Compound; Space group; Functional; Remark; Formation energy [eV/atom]
Ti4Ta2CN2; #5; SevenNet-0 (machine-learned potential); -; -1.09
Hg2Zn3BeS5Se; #8; PBEsol; -; -0.58
Ga3IrY2; #8; OFR2; doubtful: it includes the strain energy of another functional's geometry; -0.81
Zn3MgSe2Te2; #8; PBEsol; -; -0.64
Ru2MoW; #47; r2SCAN; -; 0.08
VScO4; #13; LDA; -; -3.23
K6Hg3O; C2/m; LDA; doubtful: it includes the strain energy of another functional's geometry; -0.50
Cu2MgBa; #160; r2SCAN+D3(BJ); -; 0.06
TiYN2; #166; r2SCAN; -; -1.84
GaAlTa8Ge2; #89; HSE06; -; -0.38
ZnGePAs; #160; LDA; -; -0.14
HfSi5C4Ge2; #156; PBEsol; -; 0.14